{"formula": "C2H7N3S2", "sg": "No. 2", "case": "at a pressure of 3 GPa", "xc": "rVV10", "remark": "doubtful: the cell may not be fully relaxed", "hole effective mass (harmonic mean over directions) [m_e]": 3.114}
{"formula": "KMn2H7", "sg": "No. 65", "xc": "r2SCAN+rVV10", "remark": "doubtful: it includes the strain energy of another functional's geometry", "formation enthalpy [eV/atom]": -0.09}